The reaction O-H* + Hf(MeCp)2Me2 → O-Hf(MeCp)2Me* + CH4 (Hf(MeCp)2Me2 = dimethylbis(methylcyclopentadienyl)hafnium) at a full inhibitor layer of acetic acid (bound by AcOH + OH* → C2H3O2* + H2O; 3.4 per nm²) on OH-terminated amorphous SiO₂ (4.1 OH nm⁻²) (1.45 nm² slab cell, gas phase at 10 Pa) was studied in transition-state theory on HSE06-D3(BJ)//r²SCAN+rVV10 (remark: not checked against measurements; a spectator ligand has slipped on or left its metal; one patch of a glass that a learned potential made; the slab has a lower form; with estimated vibrations), where its log10 of the net rate per site in s⁻¹ at 150 °C, ignoring competing reactions equals -12.6, its log10 of the net rate per site in s⁻¹ at 250 °C, ignoring competing reactions equals -10.6 and its log10 of the net rate per site in s⁻¹ at 350 °C, ignoring competing reactions equals -9.3.
The etch step *Mo + *F → MoF(g) (the Mo is an adatom, and takes F from the terrace) on Mo(110) whose terrace holds 0.9 F atoms per nm² (periodic surface cell, 1.12 nm² in area) was studied in rev-vdW-DF2//r²SCAN+rVV10 (remark: not checked against measurements; a higher saddle may lie on the way), where its Ea equals 0.41 eV and its barrier for the reverse step, starting from the adsorbed products equals 0.28 eV.